With DFT-PBEsol, we obtain for RhCu2Al6 (C2/m) (at 5 GPa) (remark: doubtful) a DOS near EF (about ±0.2 eV) of 0.285 states/eV per atom.
Calculations on TiW₂NbSi₄ (Pmm2) with BLYP (remark: doubtful: it relaxed to a cell whose proportions differ from the given one's by over 8%) yield a DOS near EF (about ±0.2 eV) of 0.567 states/eV per atom.